Calculated properties

compound  symmetry  case  functional  remark  result  lab value
SrC2N2Se2  C2/c  [001] axis strained uniaxially by -3.6%  GGA-PBEsol  doubtful  hole mass (harmonic mean over directions) 2.006 m_e  -
beta-Si3N4  P6_3/m  +2.25% biaxial strain parallel to (11-20)  PBE+D3(BJ)  -  hole mass (harmonic mean over directions) 0.987 m_e; energy relative to the unstrained cell 14.75 meV/atom; mean in-plane stress, positive in tension 9.784 GPa  -
Mg2LaTaO6  R-3  -  revPBE  doubtful  hole mass (harmonic mean over directions) 1.736 m_e  -
24R-SiC  R3m  +0.75% uniaxial strain along [11-20]  GFN1-xTB (tight binding)  -  hole mass (harmonic mean over directions) 0.925 m_e  unstrained SiC (alpha, wurtzite, P63mc): hole mass 1 m_e (300 K)
SiO2  P2_13  [110] axis strained uniaxially by +1.2%  GGA-PBEsol  doubtful  hole mass (harmonic mean over directions) 2.352 m_e  -
Na3LiCl3I  R3m  -  GGA-PBEsol  -  hole mass (harmonic mean over directions) 0.639 m_e  -
La2ScAlO6  I4/m  +1.5% biaxial strain in the (100) plane, other dimensions held  GGA-PBEsol  -  hole mass (harmonic mean over directions) 1.004 m_e; energy relative to the unstrained cell 6.966 meV/atom; mean in-plane stress, positive in tension 6.448 GPa  -
LaF3  Pnma  +1% uniaxial strain along [100]  GGA-PBEsol  doubtful: the result may have an error that comes from the set-up or the analysis  hole mass (harmonic mean over directions) 8.391 m_e  -
CaSO4  F-43m  [111] axis strained uniaxially by +2%  PBEsol+D3(BJ)  doubtful  hole mass (harmonic mean over directions) 3.402 m_e  -
wurtzite GaP  -  [1-100] axis strained uniaxially by +1.5%  GGA-PBEsol  -  hole mass (harmonic mean over directions) 0.258 m_e; energy relative to the unstrained cell 1.837 meV/atom; uniaxial stress, positive in tension 2.086 GPa  unstrained GaP (F-43m): hole mass 0.6 m_e (weighted average)
Mg2Zn3O5  Imm2  -  mBJ  -  hole mass (harmonic mean over directions) 1.520 m_e  -
Ge2N2O  Cmc2_1  [001] axis strained uniaxially by +2.4%  GGA-PBE  -  hole mass (harmonic mean over directions) 1.570 m_e; energy relative to the unstrained cell 5.578 meV/atom; uniaxial stress, positive in tension 5.426 GPa  -
Ge8Se3Te5  Cm  -  r²SCAN  doubtful  hole mass (harmonic mean over directions) 0.243 m_e  -
In8SnSiO16  P-1  pressurized to 6 GPa  GGA-PBEsol  doubtful  hole mass (harmonic mean over directions) 7.869 m_e  -
Li2TiTeO6  R3  constrained to the Li2ZrTeO6 lattice  revTPSS  doubtful  hole mass (harmonic mean over directions) 2.927 m_e  -
HfZr2S3Se3  P3m1  -  r²SCAN+D3(BJ)  -  hole mass (harmonic mean over directions) 0.330 m_e  -
Cs2Pb2ClBr5  Fmm2  -  DFT-LDA  -  hole mass (harmonic mean over directions) 0.211 m_e; shear modulus (Hill average) 7.28 GPa; Young's modulus (Hill average) 19.97 GPa  -
InAlPAs  Pm  +3% strain along [010], no Poisson relaxation  r²SCAN  -  hole mass (harmonic mean over directions) 0.242 m_e; energy relative to the unstrained cell 8.474 meV/atom; uniaxial stress, positive in tension 3.674 GPa  -
GeSi7  R3m  +3% strain along [0001], no Poisson relaxation  GFN1-xTB (tight binding)  doubtful: the gap is so narrow that the bands may be inverted  hole mass (harmonic mean over directions) 0.297 m_e  -
ZnO  -  +2% strain along [1-100], no Poisson relaxation  r²SCAN+D3(BJ)-ATM  -  hole mass (harmonic mean over directions) 0.558 m_e; energy relative to the unstrained cell 3.010 meV/atom; uniaxial stress, positive in tension 4.135 GPa  unstrained ZnO (P63mc): hole mass 0.59 m_e (overall value)
Na2VNbO6  Fm-3m  -  rSCAN  doubtful  hole mass (harmonic mean over directions) 1.597 m_e  -
BaFe2ZrO6  R3  -  GGA-PBE  -  hole mass (harmonic mean over directions) 2.294 m_e; largest spin moment on one atom 3.727 μB  -
Pb3ZrHfSnO9  Pm  -  revPBE  -  hole mass (harmonic mean over directions) 0.796 m_e  -
LiCH3O3  Pna2_1  -  optB88-vdW  doubtful  hole mass (harmonic mean over directions) 5.463 m_e  -
GaAl6P7  Cm  -  mBJ  -  hole mass (harmonic mean over directions) 0.399 m_e  -
GeSc2SeTe3  Imm2  -  AM05  doubtful: the gap is so narrow that the bands may be inverted  hole mass (harmonic mean over directions) 0.397 m_e  -
Cu3TaSe4  P-43m  constrained to the Cu3TaS4 lattice  rSCAN  -  hole mass (harmonic mean over directions) 0.577 m_e  -
Y2GeSiO7  Cm  -  GGA-PBE  doubtful  hole mass (harmonic mean over directions) 2.921 m_e  -
Mo4Se7S  -  two-dimensional (2D) nanosheet, +1% equibiaxial in-plane strain  GGA-PBEsol  -  hole mass (harmonic mean over directions) 0.609 m_e; energy relative to the unstrained cell 2.323 meV/atom; mean in-plane stress, positive in tension 1.362 N/m  -
Ag2TeO3  Pma2  -  PBE+D4  -  hole mass (harmonic mean over directions) 1.566 m_e  -
HfSSe  R3m  +2% uniaxial strain along [1-100]  PBE+D3(BJ)  -  hole mass (harmonic mean over directions) 0.348 m_e  -
InSc3N4  C2/m  -  GGA-PBEsol  -  hole mass (harmonic mean over directions) 0.583 m_e  -